{"formula": "WRu12", "sg": "Im-3", "case": "(001) surface, 7.1 Å film", "xc": "HSE06", "D(E) averaged from about 0.2 eV below to about 0.2 eV above EF [states/eV per atom]": 0.890}
{"formula": "trigonal Ti₃FeAl₃Si₂", "sg": "P31m, no. 157", "xc": "LAK", "D(E) averaged from about 0.4 eV below to about 0.4 eV above EF [states/eV per atom]": 0.660}
{"formula": "tetragonal Ag₂GaAlSe₄", "sg": "I4̄, no. 82", "case": "neutral Al vacancy, 32-atom cell, chemical potentials of the pure elements", "xc": "LDA", "remark": "doubtful: it includes the strain energy of another functional's geometry", "ΔEf [eV]": 4.39}
{"formula": "cubic TiCu₂Ga", "sg": "Fm3̄m, no. 225", "xc": "HSE03", "calculated band gap Eg [eV]": 0.00}
{"formula": "monoclinic Ag₃Cd₂BiO₆", "sg": "C2/m, no. 12", "case": "(010) slab, thickness t = 5.1 Å", "xc": "HSE06", "calculated band gap Eg [eV]": 1.23}
{"formula": "rhombohedral V₂AlC", "sg": "R3m, no. 160", "case": "(112̄0) slab, thickness t = 4.3 Å", "xc": "PBEsol", "surface energy σ [J m⁻²]": 2.99}
{"formula": "triclinic Cd₅S₂Se₂Te", "sg": "P1, no. 1", "case": "neutral interstitial Cu, 30-atom cell, chemical potentials of the pure elements", "xc": "r²SCAN", "ΔEf [eV]": 1.96}
{"formula": "tetragonal Pt₈Al", "sg": "I4/mmm, no. 139", "xc": "r2SCAN+SOC", "remark": "doubtful: it includes the strain energy of another functional's geometry", "formation energy per atom [eV/atom]": -0.31}
{"formula": "monoclinic YHOSe", "sg": "P2₁/m, no. 11", "case": "(100) slab, thickness t = 20.6 Å", "xc": "HISS", "calculated band gap Eg [eV]": 3.51}
{"formula": "hexagonal Au₃Ag₂In", "sg": "P6̄m2, no. 187", "xc": "SevenNet-l3i5 (machine-learned potential)", "atomic volume [Å^3/atom]": 19.0}
{"formula": "rhombohedral Ba₄Ag₂Ga", "sg": "R3̄m, no. 166", "case": "neutral Ag-on-Ga antisite, 28-atom cell, chemical potentials of the pure elements", "xc": "r²SCAN", "ΔEf [eV]": 0.45}
{"formula": "orthorhombic Mn₅Co₆Ge", "sg": "Immm, no. 71", "xc": "r²SCAN", "lattice parameter a [Å]": 4.013, "lattice constant b [Å]": 5.691, "cell parameter along the c axis [Å]": 12.06}
{"formula": "rhombohedral Ca₂HgI₄", "sg": "R3̄m, no. 166", "xc": "HISS+SOC", "average electron effective mass [m0]": 0.72}
{"formula": "orthorhombic Zr₂TiGeO₈", "sg": "C222, no. 21", "case": "neutral Ti self-interstitial, 48-atom simulation cell", "xc": "r²SCAN", "net spin magnetisation per cell [μB]": 2, "maximum site-projected spin moment [μB]": 0.378}
{"formula": "orthorhombic Mn₆Co₅Ni", "sg": "Immm, no. 71", "xc": "PBEsol", "bulk modulus K [GPa]": 212}
{"formula": "Cs4HF3", "sg": "Pm-3m", "case": "O substituting for F, 1 in 12", "xc": "r²SCAN", "substitutional energy [eV]": 4.09}
{"formula": "chalcopyrite CdSiAs₂", "case": "Si-site Se, on 1 of 10 sublattice sites", "xc": "HSE06", "remark": "doubtful: it includes the strain energy of another functional's geometry", "substitutional energy [eV]": 2.43}
{"formula": "WV2O6", "sg": "P42/mnm", "case": "(100) surface, 4.6 Å film", "xc": "PBEsol", "surface energy σ [J m⁻²]": 1.17}
{"formula": "triclinic In₂Ga₂Al₃Sb₇", "sg": "P1, no. 1", "case": "Sb-site Te (site 3 of 7), on 1 of 14 sublattice sites", "xc": "HSE06", "remark": "doubtful: it includes the strain energy of another functional's geometry", "substitutional energy [eV]": 0.50}
{"formula": "PtNiS4", "sg": "P2/m", "case": "sheet, 1 layer", "xc": "r2SCAN+D3(BJ)", "energy of cleavage [J m⁻²]": 0.42}
{"formula": "BSe", "case": "B-site Al in a sheet, on 1 of 32 sublattice sites", "xc": "vdW-DF3-opt2", "CBM depth below vacuum [eV]": 3.30}
{"formula": "monoclinic SrCa₄Ag₂", "sg": "P2₁/m, no. 11", "case": "neutral Sr vacancy, 28-atom simulation cell", "xc": "HSE06", "D(E) averaged from about 0.4 eV below to about 0.4 eV above EF [states/eV per atom]": 0.680}
{"formula": "hexagonal MnWN₂", "sg": "P6₃/mmc, no. 194", "case": "neutral N vacancy, 32-atom cell, chemical potentials of the pure elements", "xc": "r²SCAN", "remark": "doubtful", "ΔEf [eV]": 2.74}
{"formula": "LaTaN2O", "sg": "Pmc21", "case": "C substituting for N (4-fold site), 1 in 16", "expt.": "undoped LaTaN2O (phase not stated): optical gap 2.0 eV (powder, diffuse reflectance onset)", "xc": "GW (G₀W₀@r2SCAN)", "remark": "doubtful", "calculated largest energy gap near the Fermi level [eV]": 0.694}
{"formula": "monoclinic Ca₄IrCu", "sg": "C2/c, no. 15", "case": "(001) slab, thickness t = 8.0 Å", "xc": "HISS", "D(E) averaged from about 0.2 eV below to about 0.2 eV above EF [states/eV per atom]": 0.558}
{"formula": "monoclinic Cd₄HgS₄Se", "sg": "Cm, no. 8", "case": "(010) slab, thickness t = 4.2 Å", "xc": "AM05", "remark": "doubtful: it includes the strain energy of another functional's geometry", "surface energy σ [J m⁻²]": 0.29}
{"formula": "tetragonal HfNbSn", "sg": "I4/mmm, no. 139", "case": "(001) slab, thickness t = 15.2 Å", "xc": "r²SCAN", "D(E) averaged from about 0.2 eV below to about 0.2 eV above EF [states/eV per atom]": 0.429}
{"formula": "tetragonal MgTiTa", "sg": "P4/nmm, no. 129", "case": "(110) slab, thickness t = 6.9 Å", "xc": "r2SCAN+SOC", "work function [eV]": 4.13}
{"formula": "monoclinic Ge₁₁Si", "sg": "C2, no. 5", "case": "Ge-site As (site 1 of 6), on 1 of 44 sublattice sites", "xc": "vdW-DF3-opt1", "remark": "doubtful: it includes the strain energy of another functional's geometry", "substitutional energy [eV]": 0.22}
{"formula": "TiCoPtGa", "sg": "R3m", "case": "Al substituting for Ga, 1 in 8", "xc": "PBEsol", "substitutional energy [eV]": -0.55}
{"formula": "Bi3AsS3", "sg": "P21/m", "case": "(010) surface, 6.2 Å film", "xc": "LDA", "remark": "doubtful: it includes the strain energy of another functional's geometry", "surface energy σ [J m⁻²]": 0.74}
{"formula": "monoclinic Mo₂SSeTe₂", "sg": "Pm, no. 6", "case": "neutral Te vacancy (site 1 of 2), 36-atom simulation cell", "xc": "DSH", "calculated largest energy gap near the Fermi level [eV]": 0.851, "calculated gap between the highest occupied and lowest unoccupied levels [eV]": 0.851}